When the (100) surface of ScGe2 (space group Cmcm) (3.9 Å film) is calculated with HSE06 (remark: doubtful: it includes the strain energy of another functional's geometry), the surface energy is 1.42 J/m2.

When La4InGa3O12 (space group P-1, no. 2) is calculated with SevenNet-l3i5 (machine-learned potential), the energy of formation is -2.63 eV/atom.

We ran HSE06 on Y8GaGe3Te4 (space group R-3m, no. 166) and found that its density of states within about 0.4 eV of the Fermi level is 0.312 states/eV per atom.

We ran r²SCAN on a (110) film of MnPd4Cu4 (about 11 Å thick (on the ordered crystal's own axes), with Zn for the outermost Cu) and found that its density of states within about 0.2 eV of the Fermi level is 0.304 states/eV per atom, its spin polarisation near the Fermi level is -6.61 % and its largest spin moment on one atom is 4.073 μB.